Simulation summary

Q: What does r2SCAN+SOC give for Sr₂Ir₄AlGe₃ in P-4m2?
A: The density of states within about 0.4 eV of the Fermi level is 0.420 states/eV per atom.

Q: What does HSE03 give for the (11-20) surface of SrMgPd2 in R-3m (9.0 Å film)?
A: The theoretical band gap is 0.0 eV.

Task: estimate the HSE result for the (11-20) face of CdTiTeO₆ in P312 (5.2 Å slab).
Answer: theoretical smallest direct gap 3.685 eV

Q: What does r²SCAN give for Ti₃NiPt₃Bi₄ in Cm?
A: The hole mass (harmonic mean over directions) is 0.608 m_e and the energy of mixing from Ti3Pt4Bi4 and Ti3Ni4Bi4 in the I-42m structure is 6.186 meV/atom.

Q: What does r²SCAN give for La₂Sc₂Ge₂N in I4/mmm?
A: The lattice constant a is 4.401 Å, the lattice constant c is 16.01 Å, the density is 5.644 g/cm³, the mean distance to the nearest neighbour is 2.555 Å and the shortest distance between two atoms is 2.201 Å.

Q: What does GGA-PBEsol give for Bi on the Ca site (Bi(Ca)) in CaMnC₂O₆ in R-3 (substitution level 1/4)?
A: The substitution energy is 7.0 eV.

Task: estimate the r2SCAN+rVV10 result for Al on the Mo site (Al(Mo)) in ordered W₀.₅Mo₀.₅S₀.₅Se₁.₅ in P-6m2 (substitution level 1/6).
Answer: theoretical gap between filled and empty levels 0.000 eV

Q: What does BEEF-vdW give for Pd₃Ag₂Hg₂ in C2/c?
A: The volume is 18 Å³/atom.

Task: estimate the HSEsol result for Fe₃Co₇ in P-6m2.
Answer: density of states within about 0.4 eV of the Fermi level 0.446 states/eV per atom, spin polarisation near the Fermi level -50.65 % and largest spin moment on one atom 3.171 μB

Task: estimate the r²SCAN result for AuCu₄Ag₂In₂ in C2/m.
Answer: volume 16 Å³/atom

Task: estimate the r²SCAN result for BeMg₂TeSeS in Cm.
Answer: volume 24 Å³/atom

Task: estimate the r2SCAN+SOC result for a neutral Hg-on-Zn antisite (Hg(Zn)) (site 2 of 7) in ordered Hg₀.₁₂₅Zn₀.₈₇₅Se₀.₁₂₅Te₀.₈₇₅ in Pm (vs. pure elements, 32 atoms/cell) (remark: doubtful: it includes the strain energy of another functional's geometry).
Answer: formation energy 0.8 eV

Task: estimate the r²SCAN result for the (010) surface of Cd3O2S in Cc (5.7 Å film).
Answer: theoretical smallest direct gap 1.712 eV

Q: What does HSE give for Ga on the Al site (Ga(Al)) (13-fold site) in Co₃CuAl₄ in P4/mmm (substitution level 1/16) (remark: doubtful: it includes the strain energy of another functional's geometry)?
A: The substitution energy is 0.6 eV.

Task: estimate the r²SCAN result for the (11-20) surface of CuGeAsS in R3m (7.6 Å film).
Answer: theoretical smallest direct gap 0.810 eV

Task: estimate the TPSS result for Au₂Ag₇InSn₂ in Amm2.
Answer: density of states within about 0.4 eV of the Fermi level 0.308 states/eV per atom

Q: What does HSE give for the (010) surface of AgCuNiSn in P21/m (6.5 Å film) (remark: doubtful: it includes the strain energy of another functional's geometry)?
A: The surface energy is 1.0 J/m2.

Task: estimate the GGA-PBEsol result for Ca₂MgWN₄ in Pmn2₁.
Answer: hole mass (harmonic mean over directions) 2.088 m_e

Q: What does PET-OMat-S (machine-learned potential) give for a neutral Ag-on-Al antisite (Ag(Al)) (site 2 of 3) in Ti₂AgAl₃ in Amm2 (vs. pure elements, 36 atoms/cell)?
A: The formation energy is 0.8 eV.

Task: estimate the r²SCAN result for the (001) surface of Nb6Mo5Al in Immm (13.6 Å film).
Answer: surface energy 2.8 J/m2

Q: What does HSE give for BaSr₂Zn₃O₆ in C2?
A: The formation energy is -2.1 eV/atom.

Task: estimate the r²SCAN result for the (100) face of Ir₃Zn in Imm2 (8.2 Å slab) (remark: doubtful: it includes the strain energy of another functional's geometry).
Answer: surface energy 2.7 J/m2

Task: estimate the r²SCAN result for a neutral O interstitial defect (Oᵢ) in ScHf₂Mn₉ in C2/m (vs. pure elements, 36 atoms/cell) (remark: doubtful: the cell may not be fully relaxed).
Answer: formation energy -2.7 eV

Q: What does r²SCAN give for Si on the Sb site (Si(Sb)) in InSbTe₂ in P4/mmm (substitution level 1/8)?
A: The lattice constant a is 4.433 Å, the lattice constant c is 6.189 Å, the mean distance from the doped site to its 6 nearest neighbours is 2.997 Å and the change in volume per atom is -1.672 %.